Calculated properties

GeO2 glass, reaction Ge-O + CH3OH → Ge-OCH3 + H-O of one molecule with one Ge-O bond, unreacted molecule beside one Ge–O bond (1.77 Å, chosen for a low saddle-point energy), Ge under attack 4-fold coordinated by O, leaving O 2-fold by Ge at 124° to the bond; r2SCAN+rVV10 (remark: a learned potential made the glass; other bonds change too); Bader charge on the attacked Ge atom 2.49 e; leaving O Bader charge -1.26 e; atoms-in-molecules (AIM) net charge of the molecule's oxygen -1.21 e; q_Bader(transferred H) 0.66 e
the gas-phase abstraction RuCl4 + CH3 → RuCl3 + CH3Cl; CCSD(T)//ωB97X-D3(BJ) (remark: the same calculation in ωB97M-V missed its lab check on activation energies; a ground state's spin is unsure; its basis overbinds saddles with such heavy atoms, so the barrier is probably too low); activation enthalpy ΔH‡ at 298 K for the doublet pathway from isolated reactants -55.9 kJ mol⁻¹
alpha-quartz silicon dioxide, S_O–Ga_Si pair, defect charge +1, C1 point symmetry; PBEsol at r2SCAN's lattice; length of the defect's S-O bond 1.652 Å
CdTe (F-43m) with Cu replacing 3.12% of the Cd atoms (4.5×10²⁰ cm⁻³), periodically repeated neutral dopants, r2SCAN+rVV10 lattice constants of the pristine host, site symmetry -43m; r2SCAN (remark: not checked against measurements); average first-shell distance around copper 2.598 Å; Cu displacement from the substitutional site 0.00 Å; average nearest-neighbor distance of the replaced atom in the undoped crystal 2.822 Å
indium gallium zinc oxide in No. 10, Mn_Ga, Ga and Zn ordered in rows, charge -1, spin 5/2, about Cs symmetry, nucleus: In with 6 O at 2.15 to 2.22 Å, 3.63 Å from the atom with the most spin, mean of 2 alike; PBEsol on HSE06 geometries; NQCC of ¹¹⁵In 157 MHz; Voronoi atomic spin population ρ 0.004 electrons
bilayer of GaSe-type GaInSe2 (Se-In-Ga-Se from the bottom) on ZrSe2 midway between AbC AccA and AbC BaaB stacking, atomic planes listed from the bottom, A/B/C for anions, layers strained to share one in-plane unit cell; optB86b-vdW (remark: not checked against measurements); potential step ΔV (upper minus lower vacuum) 291.4 mV
O vacancy plus N close to the interface between orthorhombic-phase HfO2(100) and amorphous SiO2, within orthorhombic-phase HfO2 at a distance of 0.3 Å from interface 1; HISS (remark: one site in one model; the defect moves or rebonds away from this site; includes a wider rearrangement of the stack; not checked against measurements); binding energy (positive if bound) relative to a free N atom (Fermi level at the VBM of orthorhombic HfO2) 9.88 eV; binding energy (positive if bound) relative to a free N atom (Fermi level at mid-gap of orthorhombic HfO2) 3.80 eV
GaAl3P4 in No. 215, W_Al, atomically ordered alloy; r2SCAN with HSE06 band edges; lower end of the stable charge-state range -1 e